crystal; system; theory; remark; result
hydroxylated w-ZnO(0001) with a bridging OH density of 5.6 nm⁻²; band of the O-H stretch of OH bonded to three Zn (2 modes per cell) at the reacting site before the step O-H* + SiMe3(NMe2) → O-SiMe3* + HNMe2, lateral cell size 1.1 nm²; DFT-PBEsol; "not checked against measurements; the slab has an unscreened polarization field; rough, from few k-points"; IR intensity per cell summed over both in-plane directions 1.0 km/mol
bare silicon (001) surface with a 2×1 reconstruction; "band of the Si-O stretch of OH bonded to Si (mixed with the bend of OH bonded to Si; the lower in wavenumber of 2 such; one mode per cell) at the reacting site after the step H2O(g) → OH* + H* (at the two atoms of one dimer (bare Si and bare Si)), lateral cell size 2.4 nm²"; rev-vdW-DF2; "not checked against measurements; the product may have lower forms"; absolute IR intensity A per cell (E-field perpendicular to the surface) 72 km/mol
α-cristobalite SiO2(101) with 4.9 single silanols per nm²; band of the symmetric C-H stretch of CH3 bonded to In (2 modes per cell) at the reacting site after the step O-H* + InMe3 → O-InMe2* + CH4, 1.6 nm² cell; r²SCAN+rVV10; "not checked against measurements; the product may have lower forms"; absolute IR intensity A per cell (E-field perpendicular to the surface) 3.0 km/mol
hydroxylated m-HfO₂(1̄11) with 2.3 terminal and 2.3 bridging OH groups per nm²; "band of the Hf-O stretch of OH bonded to two Hf (mixed with the skeletal bend at Hf bonded to three Cl and three O; one mode per cell) at the reacting site after the step O-H* + HfCl4 → O-HfCl3* + HCl, lateral cell size 1.3 nm²"; DFT-PBEsol; "not checked against measurements; the product may have lower forms; less sure, as it couples to atoms that were held"; absolute IR intensity A per cell (E-field perpendicular to the surface) 2.5 km/mol
β-Si3N4(0001) with 6.0 F and 6.0 NH per nm²; band of the N-H stretch of NH bonded to two Si (9 modes per cell), lateral cell size 1.5 nm²; rev-vdW-DF2; not checked against measurements; absolute IR intensity A per cell (E-field perpendicular to the surface) 140 km/mol
bare AlN(10-10); "band of the rock of CH3 bonded to N (mixed with the umbrella of CH3 bonded to Si; the highest in wavenumber of 4 such; one mode per cell) at the reacting site after the step SiMe3(NMe2) → SiMe3* + NMe2*, 0.9 nm² cell"; DFT-PBEsol; "not checked against measurements; the product may have lower forms; rough, from few k-points"; IR intensity per cell summed over both in-plane directions 3.3 km/mol